First-principles data

Task: estimate the r2SCAN result for O at the fcc Cu Σ9 (114)[1-10] symmetric tilt GB (most stable interstitial site, one solute atom per 1.08 nm²) (remark: this method missed its lab check).
Answer: solute trapping energy relative to an interstitial site in bulk Cu, negative if trapped -0.69 eV

Q: What does r2SCAN give for interfacial N in the Cu(111)/Si<sub>3</sub>N<sub>4</sub>(0001) coincidence interface (beta polymorph of Si<sub>3</sub>N<sub>4</sub>) (one solute atom per 0.50 nm², matched at 9:1 surface cells, rotated by 0°, Si3N4 strained by -0.3% and -0.3%) (remark: not checked against measurements; an idealized interface, with no sites tried inside the Si3N4)?
A: The ΔE<sub>seg</sub> for the lowest-energy segregation site, bulk Cu interstitial reference (negative = attractive) is -1.94 eV.

Task: estimate the r2SCAN result for interfacial B in the Cu(111)/N-TiN(111) coincidence interface (N-terminated TiN) (substituting on the most compressed Cu site, one solute atom per 0.66 nm², matched at 4:3 surface cells, rotated by 30°, TiN strained by -2.4% and -2.4%) (remark: not checked against measurements; an idealized interface, with no sites tried inside the TiN).
Answer: solute trapping energy relative to an interstitial site in bulk Cu, negative if trapped -1.14 eV

Q: What does RPBE give for interfacial C in the Cu(111)/Ta-TaN(0001) coincidence interface (Ta-terminated TaN, WC structure type) (one solute atom per 0.66 nm², matched at 4:3 surface cells, rotated by 30°, TaN strained by -0.6% and -0.6%) (remark: not checked against measurements; an idealized interface, with no sites tried inside the TaN; the two sides sheared, so it depends on the coverage)?
A: The ΔE<sub>seg</sub> for the lowest-energy segregation site, bulk Cu interstitial reference (negative = attractive) is -2.03 eV.

Task: estimate the PBEsol result for C at the Cu(111)/Al-terminated wurtzite AlN(0001) coincidence interface (one solute atom per 0.72 nm², matched at 13:9 surface cells, rotated by 13.9°, AlN strained by -2.2% and -2.2%) (remark: not checked against measurements; an idealized interface, with no sites tried inside the AlN).
Answer: ΔE<sub>seg</sub> for the lowest-energy segregation site, bulk Cu interstitial reference (negative = attractive) -0.57 eV